## Zn3Al [I4/mmm], neutral Al vacancy, 32-atom cell, Zn-rich
HSE06 results
remark: doubtful: it includes the strain energy of another functional's geometry
ΔE_f: 0.47 eV

## Cd2HgS3 [Imm2]
HSE12 results
calculated band gap E_g: 1.84 eV

## CaTiSb2 [R-3m]
BEEF-vdW results
electronic density of states near the Fermi level (within about 0.4 eV): 0.506 states/eV per atom

## Rb2KTlI4 [P2/m], neutral K-on-Rb antisite (site 1 of 2), 32-atom simulation cell, with respect to the elemental phases
HSE06 results
remark: doubtful: it includes the strain energy of another functional's geometry
ΔE_f: 0.03 eV

## Zr2Pd2Cu2GaAl [P-4m2], neutral Cu vacancy, 32-atom host supercell
r2SCAN results
mean radial displacement of the defect's first coordination shell (positive outward): -0.043 Å
largest displacement magnitude among host-lattice atoms: 0.121 Å

## V3Cr4W [Im-3m]
PBEsol results
mean atomic volume: 12.4 Å³ per atom

## LaHBr2 [P63/mmc], two-dimensional crystal, 1 layer thick
vdW-DF2 results
formation energy: -1.88 eV/atom

## In3Ga2AlAs6 [P2]
r2SCAN+rVV10+SOC results
calculated widest band gap in the vicinity of the Fermi level: 0.476 eV
calculated E_gap (HOMO-LUMO): 0.476 eV